{"formula": "amorphous-phase InGaZnO₄", "case": "Zn atom (bonded to 4 O; 2.90 Å from the defect) at interstitial H (charge +1; as a hydroxyl; nearest metals Ga at 2.6 Å, In at 2.6 Å, Zn at 2.6 Å, Zn at 2.9 Å and Ga at 3.2 Å)", "xc": "HSE06 on r2SCAN geometries", "remark": "such values missed their lab check; a learned potential made the glass; includes a lasting rearrangement of the glass", "quadrupole coupling C_Q of ⁶⁷Zn [MHz]": 26.0}